Simulation summary

The etch step *ZnCl + HCl(g) → *ZnCl-Cl + H (on 1 O) (HCl splitting its H-Cl bond; once the site has reacted with 1 HCl) on clean a-InGaZnO4 surface (at a site with one Zn that starts bonded to O at 1.96, O at 1.97, O at 2.05 and Cl at 2.30 Å, 1.16 nm² cell) was studied in r²SCAN+rVV10 (remark: one patch of a glass that a learned potential made; the reference surface relaxed to a lower form; charges from the smooth valence density), where its total QTAIM charge of the gas-derived atoms at the transition state equals -0.08 e and its net Bader charge on the atoms originating from the gas, with the products adsorbed equals 0.02 e. a free-standing (201) slab of antipolar orthorhombic (Pbca) HfO2 with 8 cation layers (hkl relative to a 10.0 Å × 5.2 Å × 5.0 Å cell, unpassivated) was studied in r²SCAN+rVV10 (remark: not checked against measurements), where its average Bader charge per cation in cation layer 1 from each surface, both sides averaged equals 2.58 e, its average Bader charge per cation in cation layer 2 from each surface, both sides averaged equals 2.65 e, its average Bader charge per cation in cation layer 3 from each surface, both sides averaged equals 2.66 e and its average Bader charge per cation in cation layer 4 from each surface, both sides averaged equals 2.66 e. Within r²SCAN on HSE06 geometries, interstitial O in monoclinic ZrO2 in P21/c (charge -1, spin 1/2, about C1 symmetry, nucleus: Zr with 7 O at 2.06 to 2.29 Å, 3.19 Å from the atom with the most spin) (remark: this charge is never the stable one) is found to have a spin density integrated over the atom's Voronoi cell of -0.006 electrons. Within rev-vdW-DF2, the band of the bend of OH bonded to Si (mixed with the bend of OH bonded to Hf and Si; Si-O stretch of OH bonded to Si; the 2nd highest in wavenumber of 3 such; one mode per cell) at the reacting site after the step O-H* + Hf(OMe)4 → O-Hf(OMe)3* + MeOH on α-cristobalite SiO2(101) with 4.9 single silanols per nm² (1.6 nm² cell) (remark: not checked against measurements; the product may have lower forms) is found to have an integrated IR absorption intensity per cell, polarised along the surface normal of 0.2 km/mol. Within RPBE//rev-vdW-DF2, the reaction SiC(CH3)(NCH3)2* → Me-amd* + Si* on Ru(10-11) (Me-amd: N,N'-dimethylacetamidinate) is found to have an E_a from the adsorbed reactant of 0.05 eV. the gas-phase reaction SiH3(NiPr2) + H2O → SiH2(NiPr2)(OH) + H2 was studied in CCSD(T)//PBE0-D3(BJ), where its reaction enthalpy ΔH_r at T = 298 K equals -98.2 kJ/mol. Within r²SCAN+rVV10, the reaction Al-O + H2O → Al-OH + H-O of one molecule with one Al-O bond in amorphous Al2O3 (at one 1.83 Å bond picked for a low transition state and for a low product, with the attacked Al bonded to 5 O, and the leaving O to 3 Al at angles of 118° and 148° to the bond, with the molecule beside it, before it reacts) (remark: a learned potential made the glass; other bonds change too) is found to have an internuclear distance r between the attacked aluminum and the leaving oxygen of 2.96 Å, a distance from the molecule-derived O to the attacked Al site of 1.88 Å, a distance between the attacking molecule's oxygen and the transferring hydrogen of 1.00 Å and a distance of the transferred hydrogen atom from the leaving oxygen atom of 2.25 Å. The etch step (*N)2(*NH)SiH + HF(g) → (*N)2SiHF···*NH2 (HF adding across the Si-N back bond (to *NH)) on β-Si3N4(0001) slab capped with 6.0 NH2/nm² and 6.0 NH/nm² (in-plane cell area of 1.50 nm²) was studied in r²SCAN+rVV10, where its new Si-F bond length in the product equals 1.72 Å and its new N-H bond length in the product equals 1.03 Å.